First-principles data

HfO2, recoiling O atom, monoclinic baddeleyite structure, axes a < b < c, β = 99°, bonded to 4 Hf, 192-atom cell at 0 K, kicked along [1 0.58 -0.25], 31° from pointing at a bonded neighbour, on a line that passes 1.0 Å from the O atom 2.8 Å ahead, one trajectory after a recoil of 35.7 eV / r2SCAN molecular dynamics / number of vacant Hf sites left: 0.00 / number of vacant O sites left: 1 / number of atoms left out of place (interstitial, shifted or on another element's site): 1 / number of atoms that took a like atom's site: 1 / final distance of the struck atom from its site: 3.2 Å